DFT results

With r²SCAN + T-matrix and Boltzmann transport, we obtain for Te replacing C (TeC) in 4H-carborundum (P63mc, No. 186) (4H polytype, quasi-cubic C site, charge q = 0, defect density 1 × 10²⁰ cm⁻³, T = 300 K, within the RTA) (remark: this method missed its lab check) a phonon frequency at 50% cumulative lattice thermal conductivity of 2.4 THz and a phonon mean free path at 50% cumulative thermal conductivity of 820 nm.